Simulation summary

| Compound | Theory | RA product [fΩ m²] |
|---|---|---|
| Σ13(510) GB of Mo (V_Mo at the tightly packed site) | r2SCAN (our DFT code, on a learned potential's structure) | 0.5633 |
| (10-11) GB in ruthenium decorated with O in void 1, in a supercell 3 times the size of the base cell | LDA (CP2K, unrelaxed, minimal basis) | 0.3386 |
| Ru(10-13) GB with S_i at site 1 and S_Ru at the small-volume site | r2SCAN (CP2K, on a learned potential's structure) | 0.8348 |
| a (10-11) grain boundary in Ru with C in hole 1, in a 3-fold cell | r2SCAN (CP2K, on a learned potential's structure) | 0.4546 |
| Σ5(310) grain boundary in molybdenum with carbon segregated to interstitial site 1 | r2SCAN (our DFT code, on a learned potential's structure) | 1.683 |
| a Σ13(510) grain boundary in Cu with S in hole 1 and its roomy atom taken out and its tight atom taken out | r2SCAN (CP2K, on a learned potential's structure) | 0.5162 |
| a (10-13) grain boundary in Ru with C in hole 1 and O in hole 2 and C in hole 3 | LDA (SIESTA, unrelaxed, minimal basis) | 0.5492 |
| Σ11(113) Ir GB with Si inserted interstitially at position 1 | LDA (SIESTA, on a learned potential's structure, basis: double-ζ polarised, transmission mesh ang: 180) | 0.6878 |
| (20-21) grain boundary in Ru with a vacancy at the tight site | LDA (SIESTA, on a learned potential's structure, single-ζ) | 0.5513 |
| Σ27(552) molybdenum grain boundary with sulfur replacing the host atoms at both the spacious site and the crowded site | LDA (SIESTA, on a learned potential's structure, single-ζ) | 1.103 |
| Cu Σ27(115) GB with C segregated to interstitial position 2 | LDA (CP2K, on a learned potential's structure) | 0.7017 |
| Σ5(310) grain boundary in molybdenum with oxygen segregated to interstitial site 1 | LDA (SIESTA, unrelaxed, basis: double-ζ polarised, transmission mesh ang: 130) | 0.9368 |
| Σ3(112) copper grain boundary with oxygen segregated to interstitial site 1 | LDA (CP2K, unrelaxed, minimal basis) | 0.8803 |
| Σ3(111) tungsten grain boundary with silicon segregated to interstitial site 1 | r2SCAN (our DFT code, on a learned potential's structure) | 1.861 |
| Cu Σ27(115) with a vacancy V_Cu at the loose GB site | LDA (SIESTA, unrelaxed, minimal basis) | 0.4679 |
| Mo Σ9(114) GB + O_i (site 1) + C_i (site 3) | LDA (CP2K, unrelaxed, minimal basis) | 0.6582 |